With PET-MAD-S 1.6 (machine-learned potential), we obtain for YAu4Ag2 in I4/mmm (-1% biaxial strain in the (001) plane) a strain energy of 2.178 meV per atom and an average in-plane stress (tensile positive) of -1.833 GPa. With rev-vdW-DF2, we obtain for Hg3GeO4 in P1 (-1.5% biaxial strain in the (100) plane) a strain energy of 2.557 meV per atom and an average in-plane stress (tensile positive) of -1.334 GPa. Calculations on Ge5Se7 in C2/m (+2% uniaxial strain along [100]) with SevenNet-0 (machine-learned potential) yield a strain energy of 0.877 meV per atom and a uniaxial stress σ (positive in tension) of 0.545 GPa. Calculations on beta-Sn (+2.4% uniaxial strain along [001], other dimensions held) with DFT-PBEsol (remark: doubtful) yield a strain energy of 3.792 meV per atom.